Simulation summary

* monoclinic AgCa2Rh2 [C2/m, No. 12]: r2SCAN volume per atom 21.0 A^3/atom
* trigonal Cu2Ir [P-3m1, No. 164]: rSCAN volume per atom 12.7 A^3/atom